DFT results

GaAs in F4̄3m, uniaxial strain ⊥ (111), zero transverse strain / r²SCAN (remark: past the first instability in r2SCAN) / volume strain εV in tension at ε = 15%: 15.0 % / volume strain εV in tension at ε = 16.5%: 16.5 % / volume strain εV in tension at ε = 18%: 18.0 %
CoSi2 in Fm-3m, fluorite-type structure, under a constant hydrostatic pressure of 4 GPa, in tension along [100], other stresses relaxed, stress and strain counted from the hydrostatic state / r²SCAN (remark: run without spin, though a magnetic state lies lower at the highest stress; past the first instability in r2SCAN) / volume strain εV in tension at ε = 30%: 10.3 % / volume strain εV in tension at ε = 32.5%: 11.7 % / volume strain εV in tension at ε = 35%: 13.0 % / volume strain εV in tension at ε = 37.5%: 14.4 % / volume strain εV in tension at ε = 40%: 15.8 % / volume strain εV in tension at ε = 42.5%: 17.2 %
SiC in P6₃mc, 4H, relaxed (pure) shear in the (0001)[11̄00] system / r²SCAN / volumetric strain at a shear strain of 1.4%: 0.0 % / volumetric strain at a shear strain of 3.5%: 0.0 % / volumetric strain at a shear strain of 7%: 0.0 % / volumetric strain at a shear strain of 10.5%: -0.1 % / volumetric strain at a shear strain of 14%: -0.2 % / volumetric strain at a shear strain of 17.5%: -0.3 %
GeTe in R3m, polar rhombohedral structure, in tension along [10-10], other stresses relaxed / r²SCAN (remark: past the peak, where the crystal may have given way) / volume strain εV in tension at ε = 2.5%: 0.4 %
W in Im-3m, under a constant hydrostatic tension of 2 GPa, in shear on (112) along [-1-11], other stresses relaxed, stress and strain counted from the hydrostatic state / r²SCAN / volumetric strain at a shear strain of 1.4%: 0.0 % / volumetric strain at a shear strain of 3.5%: 0.0 % / volumetric strain at a shear strain of 7%: 0.2 % / volumetric strain at a shear strain of 10.5%: 0.4 % / volumetric strain at a shear strain of 14%: 0.8 % / volumetric strain at a shear strain of 17.5%: 1.1 %
Rh in Fm3̄m, uniaxial tension along [111] superimposed on a constant hydrostatic tensile stress of 2 GPa, other stress components relaxed, stress and strain relative to the hydrostatic state / r²SCAN (remark: run without spin, though a magnetic state lies lower at the highest stress) / volume strain εV in tension at ε = 1%: 0.6 % / volume strain εV in tension at ε = 2.5%: 1.5 % / volume strain εV in tension at ε = 5%: 3.1 % / volume strain εV in tension at ε = 7.5%: 4.8 %
Si in Fd-3m, in compression along [110], other stresses relaxed / r²SCAN / (V − V0)/V0 at 0.8% strain in compression: -0.5 % / (V − V0)/V0 at 2% strain in compression: -1.2 % / (V − V0)/V0 at 4% strain in compression: -2.5 % / (V − V0)/V0 at 6% strain in compression: -3.8 % / (V − V0)/V0 at 8% strain in compression: -5.1 % / (V − V0)/V0 at 10% strain in compression: -6.4 %
TiN in Fm3̄m, under hydrostatic tension / r²SCAN (remark: run without spin, though a magnetic state lies lower at the highest stress; past the first instability in r2SCAN) / relative volume change at 18% mean linear strain: 64.3 % / relative volume change at 20% mean linear strain: 72.8 % / relative volume change at 22% mean linear strain: 81.6 %
TiSi2 in Fddd, C54 structure, axes b < a < c, in compression along [001], other stresses relaxed / r²SCAN (remark: past the first instability in r2SCAN) / (V − V0)/V0 at 16% strain in compression: -5.4 % / (V − V0)/V0 at 16.6% strain in compression: -4.7 % / (V − V0)/V0 at 18% strain in compression: -2.7 %
Cu in Fm3̄m, isotropic in-plane tensile strain, (110) orientation, out-of-plane lattice spacing optimized / r²SCAN (remark: past the first instability in r2SCAN) / dilatation (V − V0)/V0 at ε_biaxial = 8%: 11.6 % / dilatation (V − V0)/V0 at ε_biaxial = 10%: 15.0 % / dilatation (V − V0)/V0 at ε_biaxial = 12%: 18.6 % / dilatation (V − V0)/V0 at ε_biaxial = 14%: 22.3 % / dilatation (V − V0)/V0 at ε_biaxial = 16%: 26.2 % / dilatation (V − V0)/V0 at ε_biaxial = 18%: 30.2 %
Mo in Im3̄m, (112)[1̄1̄1] shear at a constant hydrostatic pressure of 4 GPa, other stress components relaxed, stress and strain relative to the hydrostatic state / r²SCAN / volumetric strain at a shear strain of 1.4%: 0.0 % / volumetric strain at a shear strain of 3.5%: 0.1 % / volumetric strain at a shear strain of 7%: 0.2 % / volumetric strain at a shear strain of 10.5%: 0.4 % / volumetric strain at a shear strain of 14%: 0.7 % / volumetric strain at a shear strain of 17.5%: 1.0 %
AlN in P6₃mc, hexagonal wurtzite, tensile loading parallel to [0001], cell otherwise free to deform / r²SCAN / volume strain εV in tension at ε = 15%: 12.1 % / volume strain εV in tension at ε = 15.8%: 12.8 % / volume strain εV in tension at ε = 17.5%: 14.7 % / volume strain εV in tension at ε = 20%: 17.7 %